Simulation summary

crystal  symmetry  case  theory  remark  result
HfCo2  Fd-3m  -  WC  -  average DOS within approximately ±0.2 eV of the Fermi level 1.346 states/eV per atom; maximum site-projected spin moment 0.000 Bohr magnetons
Ge4SnC3  P3m1  +1% biaxial strain in the (0001) plane  PBE  -  average DOS within approximately ±0.2 eV of the Fermi level 0.215 states/eV per atom; elastic strain energy 1.986 meV atom⁻¹; mean in-plane normal stress in the tension-positive convention 2.062 GPa
Ti3Pb  P6_3/mmc  +1.2% biaxial strain in the (0001) plane  r²SCAN  -  average DOS within approximately ±0.2 eV of the Fermi level 1.085 states/eV per atom; elastic strain energy 3.053 meV atom⁻¹; mean in-plane normal stress in the tension-positive convention 2.459 GPa
MnFePtNi5  P4/mmm  -  PBEsol  -  average DOS within approximately ±0.2 eV of the Fermi level 0.689 states/eV per atom; near-EF spin polarization -37.23 %; maximum site-projected spin moment 3.292 Bohr magnetons
In2Ag3Sn2  C2/m  +1.5% shear strain between [100] and [010]  PBE+SOC  -  average DOS within approximately ±0.2 eV of the Fermi level 0.338 states/eV per atom; elastic strain energy 0.391 meV atom⁻¹; τ 0.099 GPa
Ba2SnNbO6  P4/mmm  -  r²SCAN  doubtful  average DOS within approximately ±0.2 eV of the Fermi level 0.236 states/eV per atom
LaRhGe3  I4mm  +2.4% biaxial strain in the (110) plane  AM05  -  average DOS within approximately ±0.2 eV of the Fermi level 0.322 states/eV per atom
GeSiP2Cl2  Pmm2  -  r2SCAN+D3(BJ)  -  average DOS within approximately ±0.2 eV of the Fermi level 0.309 states/eV per atom
delta-Pd2Al3  P-3m1  +3% biaxial strain in the (11-20) plane  PBEsol  -  average DOS within approximately ±0.2 eV of the Fermi level 0.243 states/eV per atom; mean in-plane normal stress in the tension-positive convention 6.689 GPa
beta-WB  Cmcm  -0.75% uniaxial strain along [001]  rev-vdW-DF2  -  average DOS within approximately ±0.2 eV of the Fermi level 0.406 states/eV per atom; mean magnitude of the group velocity on the Fermi surface 6.660 10⁵ m/s
V6CN2  P312  -  r²SCAN  -  average DOS within approximately ±0.2 eV of the Fermi level 0.464 states/eV per atom
ScVPSb  P6_3mc  at 10 GPa  PW91  doubtful  average DOS within approximately ±0.2 eV of the Fermi level 0.279 states/eV per atom